DFT results

KRb2Ag3Sb2 (space group R-3m, #166) by HSE06 hybrid DFT (remark: doubtful: it includes the strain energy of another functional's geometry) => energy of mixing from K3Ag3Sb2 and Rb3Ag3Sb2 in the R-3m structure 16.07 meV/atom